Simulation summary

Crystal & Symmetry & Functional & Result \\
\hline
monoclinic KSr$_2$NpBr$_8$ & No. 10 & r2SCAN+U & local magnetic moment on Np 3.78 μB \\
orthorhombic Ba$_2$CeInSe$_5$ & No. 36 & r2SCAN+rVV10 & energy separation between the spin-up and spin-down valence band maxima 1.37 eV; E$_{CBM}$(opposite spin) − E$_{CBM}$ 0.02 eV \\